{"compound": "triclinic Te17Se12", "space_group": "P1", "method": "r²SCAN+rVV10", "magnetization M [Bohr magnetons per atom]": 0.00}
{"compound": "cubic Na3AsS4", "space_group": "I-43m", "method": "r²SCAN+rVV10", "magnetization M [Bohr magnetons per atom]": 0.00}
{"compound": "tephroite (Mn2SiO4)", "method": "r²SCAN+U", "magnetization M [Bohr magnetons per atom]": 0.00}
{"compound": "tetragonal potassium manganese vanadium oxide K2MnV2O7", "space_group": "P-42_1m", "method": "r²SCAN+U", "magnetization M [Bohr magnetons per atom]": 0.00}
{"compound": "monoclinic YO(OH)", "method": "DFT (r2SCAN)", "magnetization M [Bohr magnetons per atom]": 0.00}
{"compound": "monoclinic calcium vanadium oxide CaV3O8", "space_group": "Cm", "method": "DFT (r2SCAN)", "remark": "the magnetic order is undecided", "magnetization M [Bohr magnetons per atom]": 0.08}
{"compound": "orthorhombic rubidium sodium gold oxide RbNa2AuO2", "space_group": "Pnnm", "method": "DFT (r2SCAN)", "magnetization M [Bohr magnetons per atom]": 0.00}
{"compound": "monoclinic palladium vanadium oxide Pd2V8O15", "space_group": "C2/c", "method": "DFT (r2SCAN)", "magnetization M [Bohr magnetons per atom]": 0.72}
{"compound": "ZrRhSn", "space_group": "P-62c", "method": "DFT (r2SCAN)", "magnetization M [Bohr magnetons per atom]": 0.00}
{"compound": "rhombohedral potassium chromium fluoride KCrF6", "space_group": "R-3", "method": "r²SCAN+U", "remark": "the magnetic order is undecided", "magnetization M [Bohr magnetons per atom]": 0.12}
{"compound": "triclinic BaAl2SiS6", "space_group": "P1", "method": "hybrid DFT (HSE06)", "magnetization M [Bohr magnetons per atom]": 0.00}
{"compound": "tetragonal CuIn3As2Te2", "space_group": "P-4m2", "method": "HSE06+D3", "magnetization M [Bohr magnetons per atom]": 0.00}